[PBEsol on r²SCAN geometries] ZrN (space group Fm-3m, No. 225), Si_Zr, rich limits from the elemental reference phases or the onset of spontaneous vacancy formation, neglecting secondary compound phases (remark: not checked against measurements): dissolution energy of Si from bulk Si (Zr-rich) = 4.13 eV, dissolution energy of Si from bulk Si (N-rich) = 1.16 eV
[rev-vdW-DF2//r²SCAN+rVV10] NH2/NH-terminated amorphous Si3N4 (4.3 NH2/nm², 4.3 NH/nm²), reaction [C2H3O2]* + Mo(NMe2)4 → NMe2* + [C2H3O2]Mo(NMe2)3 (Mo(NMe2)4 = tetrakis(dimethylamido)molybdenum) at a full inhibitor layer of acetic acid (bound by AcOH + NH2* → C2H3O2* + NH3; 4.3 per nm²), A = 1.16 nm² per cell (remark: not checked against measurements; its edge-sharing tetrahedra may be unusually reactive; one patch of a glass that a learned potential made; the slab has a lower form): E_TS relative to the separated reactants = 1.77 eV, energy barrier with respect to the adsorbed state = 2.37 eV, reaction energy to the adsorbed products, relative to the separated reactants = -0.26 eV, overall reaction energy, separated reactants to separated products = 0.35 eV
[r2SCAN] h-BN-like AlN with 16.7% In substitution on the cation sublattice, layers constrained to be planar, -1% biaxial strain relative to the wurtzite phase's (0001) plane, one Al40In8N48 SQS cell (remark: not checked against measurements): energy relative to the wurtzite film = 582.8 meV per formula unit
[transition-state theory on rev-vdW-DF2//r²SCAN+rVV10] a-Ta2O5 with 4.7 OH/nm², reaction O-H* + TaCl5 → O-TaCl4* + HCl (first ligand exchange), A = 1.27 nm² per surface cell (remark: r2SCAN+rVV10 missed its lab check on barriers; one patch of a glass that a learned potential made; other bonds change too; the products lie above the transition state): log10 of the rate constant in s⁻¹ from the adsorbed state at 100 °C = 8.7, log10 of the rate constant in s⁻¹ from the adsorbed state at 200 °C = 9.8, log10 of the rate constant in s⁻¹ from the adsorbed state at 300 °C = 10.4, log10 of the rate constant in s⁻¹ from the adsorbed state at 400 °C = 10.9